Simulation summary

orthorhombic W2SSe3 [Pmn2_1]
functional: GFN1-xTB (tight binding)
remark: doubtful
electron effective mass m*: 0.61 m0

CdMg3Sn2O8 [Imm2]
functional: DFT (PBE)
electron effective mass m*: 0.26 m0

GaAlO3 [Cm]
functional: WC
electron effective mass m*: 0.31 m0

GaAlSb2 [Cm], +2.25% shear strain between [100] and [010]
functional: RPBE
remark: doubtful
electron effective mass m*: 0.04 m0